LaSiP$_{3}$ (P2$_{1}$/c) | DFT (r2SCAN) | mean Bader charge (La) 1.76 e | mean Bader charge (Si) 2.06 e | mean Bader charge (P) -1.28 e
MgMn$_{3}$C (P4mm) | DFT (r2SCAN) | states at the Fermi level 0.34 per eV per atom